Within PBEsol, a Fe_{Zn} center in Ga1 In1 O4 Zn1 (space group R3m, No. 160) (ordered cell, defect charge +2, 2S = 4) (remark: its small supercell probably lowers the symmetry) is found to have a shortest Fe–O interatomic distance of 1.79 Å, a Fe–O stretching force constant for the nearest O atom of 12.9 eV/Å², an interatomic distance r(Fe–O) to the 2nd through 3rd closest O atoms of 1.88 Å, a Fe–O stretching force constant for the 2nd to 3rd nearest O atoms of 6.7 eV/Å², a Fe–O distance (4th nearest O atom) of 1.90 Å and a Fe–O stretching force constant for the 4th nearest O atom of 5.8 eV/Å².